First-principles data

Compound; Symmetry; Case; Theory; Remark; Result
HfNb2MoO6; R3; -; PET-OMat-S (machine-learned potential); doubtful: it relaxed to a cell whose proportions differ from the given one's by over 8%; lowest zone-center optical phonon frequency (negative if imaginary) 103.4 cm-1
CrTiCN; R3m; at 7.5 GPa; rSCAN; -; "electronic density of states near the Fermi level (within about 0.2 eV) 0.375 states/eV per atom; mean Fermi speed 3.779 10⁵ m/s; spin polarization ratio near the Fermi energy 51.06 %; largest local magnetic moment (spin contribution) 2.514 μB"
PbZn3Hg2S5Se; Cm; -; WC; doubtful: it includes the strain energy of another functional's geometry; enthalpy of formation -0.47 eV/atom
LaNiAl4Ge2; R-3m; -2% biaxial strain in the (0001) plane; v2-sregTM; -; theoretical band gap E_g 0.00 eV
Au2AgZn; P4/mmm; at 8 GPa; r²SCAN; -; "electronic density of states near the Fermi level (within about 0.2 eV) 0.250 states/eV per atom; mean Fermi speed 12.56 10⁵ m/s"
beta-HfMo2O8; C2/c; +1% biaxial strain in the (001) plane; r²SCAN; -; "strain energy E_s 1.598 meV per atom; mean in-plane stress σ_∥ (positive = tensile) 1.945 GPa"
Ge5Si3; P-4m2; -; r²SCAN; -; "a-axis lattice constant 3.948 Å; cell parameter along the c axis 11.15 Å; theoretical density 4.274 g/cm³; mean nearest-neighbor separation 2.409 Å"
BaAlGaO4; P1; -; GGA-PBEsol; -; "average high-frequency dielectric constant 3.256; orientationally averaged refractive index in the long-wavelength limit 1.804"
Ni3PdIn8; Pm-3m; -; LDA; doubtful; electronic density of states near the Fermi level (within about 0.4 eV) 0.377 states/eV per atom
Si3GeC6; Cm; biaxially strained by +1.5% in the (100) plane, cell otherwise fixed; GGA-PBEsol; without LO-TO splitting; ω_max(Γ) 925 cm-1
CeNI; P4/nmm; -; r2SCAN+D3(BJ); without LO-TO splitting; ω_max(Γ) 545 cm-1
Li2CdSnTeSe3; Cm; -; AM05; doubtful: it includes the strain energy of another functional's geometry; enthalpy of formation -0.69 eV/atom